First-principles data

With r²SCAN, we obtain for BaLaZnNbO₆ (No. 1) an electronic permittivity of 4.82, an ionic permittivity of 34.2, a refractive index of 2.20, a birefringence of 0.040, a reflectance below the gap of 0.140 and an electronic polarisability of 17.7 Å³ per formula unit.
Calculations on α-cadmium chromate with HSE06 yield an electronic permittivity of 3.63, a refractive index of 1.90, a birefringence of 0.132, a reflectance below the gap of 0.097 and an electronic polarisability of 9.58 Å³ per formula unit.
With HSE06, we obtain for BiAl(BO3)2 (C2) an electronic permittivity of 2.88, a refractive index of 1.70, a birefringence of 0.141, a reflectance below the gap of 0.067 and an electronic polarisability of 12.4 Å³ per formula unit.
Calculations on Sr₃VSi₂O₈ (No. 164) with r²SCAN+U and HSE06 (remark: has imaginary modes) yield an electronic permittivity of 3.18, a refractive index of 1.78, a birefringence of 0.029, a reflectance below the gap of 0.079, an electronic polarisability of 18.2 Å³ per formula unit and a highest polar longitudinal frequency of 1123 cm-1.
Calculations on Ca2ScTaO6 (P21/c) with HSE06 yield an electronic permittivity of 4.02, a refractive index of 2.00, a birefringence of 0.015, a reflectance below the gap of 0.112 and an electronic polarisability of 14.6 Å³ per formula unit.
With HSE06, we obtain for CuRuF₅ (No. 44) an electronic permittivity of 5.47, a refractive index of 2.34, a birefringence of 0.829, a reflectance below the gap of 0.161 and an electronic polarisability of 13.8 Å³ per formula unit.
With r²SCAN and r²SCAN+rVV10, we obtain for Ba₂Mg₂Sb₃ (No. 12) an electronic permittivity of 9.92, an ionic permittivity of 6.24, a refractive index of 3.15, a birefringence of 0.168, a reflectance below the gap of 0.268 and an electronic polarisability of 42.5 Å³ per formula unit.
With HSE06, we obtain for MnSbS2Br (C2/m) an electronic permittivity of 7.47, a refractive index of 2.73, a birefringence of 0.484, a reflectance below the gap of 0.215 and an electronic polarisability of 18.6 Å³ per formula unit.
With HSE06, we obtain for ZnNiPt2O6 (Cmmm) an electronic permittivity of 6.63, a refractive index of 2.57, a birefringence of 0.177, a reflectance below the gap of 0.194 and an electronic polarisability of 16.5 Å³ per formula unit.
Calculations on SrCuScS₃ (No. 63) with r²SCAN yield an electronic permittivity of 6.82, an ionic permittivity of 10.7, a refractive index of 2.61, a birefringence of 0.294, a reflectance below the gap of 0.199 and an electronic polarisability of 19.0 Å³ per formula unit.
Calculations on Sc₂Ti₂O₅Se₂ (No. 139) with r²SCAN yield an electronic permittivity of 7.30, an ionic permittivity of 21.2, a refractive index of 2.70, a birefringence of 0.178, a reflectance below the gap of 0.211 and an electronic polarisability of 27.5 Å³ per formula unit.
Calculations on MgIn₂F₄ (No. 15) with HSE06 yield an electronic permittivity of 4.29, a refractive index of 2.07, a birefringence of 0.321, a reflectance below the gap of 0.122 and an electronic polarisability of 14.5 Å³ per formula unit.